Computed values

We ran r2SCAN+rVV10 on cubic Ba3Sn2O5S2(1 1 0) surface (space group I213) (remark: perhaps lowered by a distortion) and found that its surface formation energy is 0.59 J/m².

When tetragonal PrPd4Te2 (space group P42/mnm) is calculated with r2SCAN with the coupling to phonons, the r2SCAN Sommerfeld coefficient is 15.57 mJ/(mol K²).

We ran r2SCAN meta-GGA on half-Heusler MnCoSb and found that its bulk modulus K is 103 GPa.

When rhombohedral GeSiSb (space group R-3m) is calculated with r2SCAN+D4, the average volume per atom is 26.5 Å^3/atom.

We ran r2SCAN's bands fitted to HSE06's (with spin-orbit coupling) on cubic ThCoBi (space group F-43m) (temperature: 900, bands: hse06, carriers: holes, doping: 19) and found that its HSE06+SOC band gap of the bands used is 0.97 eV.

When beta-germanium(IV) bromide is calculated with PBEsol, with the gap widened to HSE06's, the ε_∞ (scissor-corrected to the HSE06 gap) is 3.1 and the static dielectric constant with the band gap corrected to the HSE06 value is 3.8.

When AgGaAl2 (space group R-3m) is calculated with r2SCAN+rVV10, the formation energy per atom is 0.02 eV/atom.

We ran r2SCAN+D4 on rhombohedral Y5N3F4 (space group R-3m) and found that its formation energy per atom is -2.97 eV/atom.

When MgBeGeB5 (space group Cmce) is calculated with HSE06 hybrid DFT, the calculated band gap E_g is 2.03 eV.

We ran r2SCAN meta-GGA on triclinic KZnCrO4F (space group P-1) and found that its LTC in the direction of easiest heat flow at 300 K from the phonon Boltzmann equation at the r2SCAN level is 2.05 W m⁻¹ K⁻¹.

We ran r2SCAN+U, with HSE06's ε∞ on rhombohedral terbium orthoferrite (space group R3c) and found that its max. k_t² is 25.8 %, its g_33,max is 88.8 mV m/N, its maximum energy harvesting figure of merit e31,f²/ε is 4.4 GPa and its maximum thickness-shear electromechanical coupling coefficient k² is 10.5 %.

When tetragonal Sc4O5 (space group I4/m) (spin-orbit: if heavy) is calculated with r2SCAN meta-GGA, the ρ_ph(300 K) along the best-conducting direction (r2SCAN, SOC-corrected where applicable) is 21.35 uOhm cm, the maximum-to-minimum directional resistivity ratio from r2SCAN with any spin-orbit coupling correction is 1.76, the phonon contribution to the electrical resistivity at 77 K (Ziman formula) is 1.43 uOhm cm, the phonon-limited TCR at 300 K (r2SCAN, including any SOC correction) is 0.460 % per K, the Drude momentum relaxation time of electrons at 300 K in r2SCAN, with any spin-orbit coupling correction included is 9.1 fs and the plasma frequency ω_p (r²SCAN, with any spin-orbit correction) is 4.23 eV.

When trigonal praseodymium oxyselenide (space group P-3m1) is calculated with r2SCAN+rVV10, the G is 57 GPa and the Young's modulus is 144 GPa.

When rhombohedral PbSnGe2Te4 (space group R3m) (temperature: 300) is calculated with Boltzmann equation in PET-MAD, on a structure that the potential relaxed and DFT didn't, the off-diagonal fraction κ_OD/κ_L at 300 K (phonon Boltzmann transport, MLFF) is 22.17 %, the τ_4ph⁻¹/τ_tot⁻¹ for heat-carrying phonons at T = 300 K (machine-learned potential, Boltzmann equation) is 16.7 %, the Λ_50 at 300 K (phonon BTE, MLIP) is 6.3 nm, the κ_L along a at 300 K (MLIP, BTE) is 1.29 W m⁻¹ K⁻¹, the BTE-calculated LTC along the b axis at 300 K using a machine-learning force field (MLFF) is 1.29 W m⁻¹ K⁻¹ and the c-axis lattice thermal conductivity at 300 K from the Boltzmann transport equation with a machine-learned potential is 0.79 W m⁻¹ K⁻¹.

When cubic TiFeIrAl (space group F-43m) (temperature: 300, bands: hse06, carriers: electrons, doping: 19) is calculated with strained cells' stresses (r2SCAN), the longitudinal elastic modulus (AMSET input) is 424 GPa.

We ran r2SCAN meta-GGA on YRh2Si2 (space group I4/mmm) and found that its magnetic moment is 0.00 μB per atom.

We ran Boltzmann equation in the hybrid HSE06 on trigonal Mg2Sn(CN2)N2 (space group P-3m1) (temperature: 300) and found that its direction-averaged lattice thermal conductivity κ_lat at 300 K from the HSE06 phonon BTE is 12.64 W m⁻¹ K⁻¹, its lattice contribution to the thermal conductivity at 300 K, minimized over direction (Boltzmann equation, HSE06 hybrid functional) is 8.22 W m⁻¹ K⁻¹, its HSE06 Boltzmann-transport lattice thermal conductivity anisotropy (highest/lowest direction) at 300 K is 1.81, its HSE06 mean relative line width of the phonon modes at 300 K from the Peierls-Boltzmann equation is 1.78 % and its relative coherence contribution to the lattice thermal conductivity at 300 K (BTE, HSE06) is 2.38 %.

When triclinic BiZn4Sb7O16 (space group P1) is calculated with r2SCAN+rVV10, the average volume per atom is 15.2 Å^3/atom.

We ran r2SCAN meta-GGA on tetragonal Ga4Si3O12 (space group I-42d) and found that its formation energy per atom is -2.48 eV/atom.

When tetragonal Nb2V5Cd7 (space group P4/mmm) is calculated with r2SCAN meta-GGA (remark: the magnetic order is undecided), the magnetic moment is 0.00 μB per atom.

We ran r2SCAN+rVV10 on orthorhombic ordered W0.5Mo0.5SeS(1 0 0) surface (space group Pmma) and found that its VBM depth below vacuum is 5.42 eV.

We ran HSE06 hybrid DFT on Na2Zn3Ge3P4S4 (space group P-4) and found that its calculated lowest direct bandgap is 2.25 eV, its ρ is 3.37 g cm⁻³ and its energy above the lowest-energy combination of other phases is 49 meV/atom.

When tetragonal CaAu2O4 (space group I41/a) is calculated with r2SCANh, the calculated band gap E_g is 3.00 eV.

We ran r2SCAN meta-GGA on tetragonal SmNiBN(1 1 0) surface (space group P4/nmm) (treated as non-magnetic) and found that its work function φ is 2.99 eV.